r²SCAN run on MnIr2Te6 (C2/m) finished: NN Ir–Te separation = 2.64 angstrom, NN Mn–Te separation = 2.69 angstrom
r²SCAN+rVV10 run on Y2PIBr (P3m1) finished: NN Y–P separation = 2.77 angstrom, NN Y–Br separation = 2.94 angstrom, NN Y–I separation = 3.11 angstrom
r²SCAN run on Mg5Pd6Sb (Cmmm) finished: NN Mg–Pd separation = 2.73 angstrom, NN Pd–Sb separation = 2.76 angstrom
r²SCAN run on HfTi2MnCo8 (R3m) finished: Co–Co nearest-neighbor distance = 2.35 angstrom, NN Ti–Co separation = 2.73 angstrom, NN Hf–Co separation = 2.78 angstrom, NN Mn–Co separation = 2.79 angstrom
r²SCAN run on K3YSb2O6 (P-3m1) finished: NN Sb–O separation = 1.93 angstrom, NN Y–O separation = 2.26 angstrom, NN K–O separation = 2.85 angstrom
r²SCAN+rVV10 run on C10H12O3 (P-1) finished: NN H–O separation = 1.02 angstrom, NN C–H separation = 1.08 angstrom, NN C–O separation = 1.23 angstrom, C–C nearest-neighbor distance = 1.39 angstrom
r²SCAN+rVV10 run on Ag4SnTe5 (I4/m) finished: NN Ag–Te separation = 2.90 angstrom, NN Sn–Te separation = 2.93 angstrom
r²SCAN run on SrMgZnIn2 (I-4m2) finished: NN Mg–In separation = 2.83 angstrom, NN Zn–In separation = 2.83 angstrom, NN Sr–In separation = 3.55 angstrom
r²SCAN+U run on LiMn2P3O10 (P21/m) finished: NN P–O separation = 1.50 angstrom, NN Li–O separation = 1.99 angstrom, NN Mn–O separation = 2.13 angstrom
r²SCAN+U run on Cs3Mn2O4 (P21/c) finished: NN Mn–O separation = 1.88 angstrom, NN Cs–O separation = 2.88 angstrom
r²SCAN run on Zn2ScAsO6 (C2/c) finished: NN As–O separation = 1.79 angstrom, NN Zn–O separation = 1.94 angstrom, NN Sc–O separation = 2.03 angstrom
r²SCAN run on Ag3PS3 (P21/c) finished: NN P–S separation = 2.13 angstrom, NN Ag–S separation = 2.43 angstrom